At the GGA-PBEsol level, InAu12Sb3 (space group Fmm2, no. 42) (remark: doubtful: the cell and its end members may not have kept one structure) shows an energy of mixing ΔE_mix (reference states: Au3In and Au3Sb, both in space group Pmmn) of -4.801 meV/atom.